Calculated properties

When NiCoLaSi₂ in #119 is calculated with r2SCAN with spin–orbit coupling, the magnetic anisotropy constant K is -0.53 MJ/m³ and the magnetic anisotropy energy (MAE) is -0.27 meV per magnetic atom.